First-principles data

compound & symmetry & case & method & E$_{vac}$ − E$_{CBM}$ [eV] \\
\hline
Sr(SCN)2 & C2/c & (111) surface, ending in S over C, from the bulk band edges & r²SCAN & 2.46 \\
CoC$_{2}$O$_{4}$·2H$_{2}$O & C2/c, No. 15 & (2 0 $\bar{1}$)-oriented surface, terminated by 2 H, with O and CoC$_{2}$O$_{4}$ beneath, from the bulk band edges & HSE & 1.38 \\
O2 Pu1 & Fm$\bar{3}$m, No. 225 & (1 1 0)-oriented surface, O2 Pu1-terminated, with O2 Pu1 beneath, from the bulk band edges & r²SCAN & 3.18 \\
Cu1 O7 V2 Zn1 & C2, No. 5 & (0 0 1)-oriented surface, Cu-terminated, with O beneath, from the bulk band edges & r²SCAN & 5.80 \\